Calculated properties

Formula, System, Functional, Remark, Result
amorphous In-Ga-Zn oxide (In:Ga:Zn = 2:3:1), "O atom (bonded to 4 In at 2.11 to 2.32 Å), defect-free, quenched sample 5", LAK on r2SCAN geometries, such values missed their lab check; a learned potential made the glass, ¹⁷O C_Q 4.19 MHz
low-cristobalite SiO2(101) (single-silanol coverage: 4.9 nm⁻²), "gain peak (mostly the bend of NH bonded to N and Ru) in the infrared difference spectrum (after less before, reacting groups only, field normal to the surface, 20 cm-1 line width) of the step O-Ru(EtCp)* + N2H4 → O-Ru(NHNH2)* + EtCpH (earlier: Ru(EtCp)(dmpd) binds at O-H and loses dmpd as Hdmpd; dmpd = 2,4-dimethylpentadienyl), 1.6 nm² cell", r2SCAN+rVV10, such values missed their lab check in r2SCAN+rVV10; the product may have lower forms, harmonic normal-mode frequency 1401 1/cm
2H-MoS2 (P63/mmc) with 6.25% of the S atoms replaced by I (2.3×10²¹ cm⁻³), "bulk layered crystal, periodic array of neutral dopants, at the undoped r2SCAN+rVV10 lattice, no spin-orbit coupling", HSE06 on r2SCAN+rVV10 geometries, not checked against measurements, "calculated mean energy of the in-gap impurity band above the valence band maximum 1.36 eV; calculated offset from the valence band maximum to the bottom of the in-gap dopant band 0.81 eV; calculated high-energy edge of the impurity band in the forbidden gap, measured from the top of the valence band 1.97 eV; in-gap impurity band filling 37 %; I-projected weight of the in-gap impurity band 12 %; fraction of the in-gap impurity band localized on the nearest neighbors of I 66 %"
reaction Ir(C2H4)2(acac)(g) + 7/2 O2(g) → Ir(s) + 9 CO(g) + 15/2 H2(g), acac: acetylacetonate, RPBE//rev-vdW-DF2, "this method missed its lab check, putting depositions too far uphill", "ZPE-uncorrected reaction energy (electronic energies only) -3.73 eV; ΔG_rxn (200 °C, each gas at 1 bar) -13.64 eV; ΔG_rxn (300 °C, each gas at 1 bar) -15.32 eV; ΔG_rxn (400 °C, each gas at 1 bar) -17.00 eV"